DFT results

- Nb3Ni2Pt3 (No. 71): r2SCAN σ_abs/V for a small spherical nanoparticle in water at λ = 400–700 nm 11 μm²/μm³, σ_abs/V for a small spherical nanoparticle in water at λ = 700–1350 nm 3.8 μm²/μm³
- PbCoOsO6 (P312): r²SCAN+U mean Bader charge on lead atoms 1.63 e, mean Bader charge on cobalt atoms 1.55 e, mean Bader charge on osmium atoms 2.67 e, mean Bader charge on oxygen atoms -0.98 e
- Cl3H2Sc (No. 194): r²SCAN+rVV10 mean Bader charge on scandium atoms 2.00 e, mean Bader charge on hydrogen atoms 0.00 e, mean Bader charge on chlorine atoms -0.67 e
- C12H6N2O9Re2 (P-1): r²SCAN+rVV10 per-atom electron population of the occupied Re(5d) states 6.0, normalized first moment of the occupied Re 5d projected density of states about the VBM -2.63 eV, per-atom electron population of the occupied C(2p) states 2.3, normalized first moment of the occupied C 2p projected density of states about the VBM -5.75 eV, per-atom electron population of the occupied O(2p) states 4.4, normalized first moment of the occupied O 2p projected density of states about the VBM -6.31 eV